{"formula": "ordered In₂Si₀.₅Ge₁.₅O₇", "sg": "#166", "xc": "PBE+D3(BJ)", "remark": "doubtful", "hole eff. mass (directional harmonic avg.) [m0]": 4.849}
{"formula": "rhombohedral In₂O₃", "xc": "LDA", "remark": "doubtful", "hole eff. mass (directional harmonic avg.) [m0]": 1.631}
{"formula": "CrSiTe₃", "sg": "#148", "case": "atomically thin sheet, 1-layer", "xc": "PBE+D3(BJ)", "hole eff. mass (directional harmonic avg.) [m0]": 0.254, "maximum local spin moment [μ_B]": 3.030}
{"formula": "ordered Hf₀.₂₅Zr₀.₇₅Se₀.₅S₁.₅", "sg": "#5", "xc": "GFN1-xTB (tight binding)", "hole eff. mass (directional harmonic avg.) [m0]": 0.472, "maximum zone-centre vibrational frequency of the computational cell [cm-1]": 349.4}